LuNi4P2 [#136], species: P | DFT-r2SCAN | reaction energy for loss of P as a solid 2.12 eV per P atom | mass fraction released as P in the first step 11.5 %